DFT results

Within r2SCAN+rVV10, LaYS3 (Pnma) is found to have an effective hole mass parallel to b of 0.31 m0, a m*h,∥c of 1.6 m0 and an a-axis hole effective mass of 1.8 m0.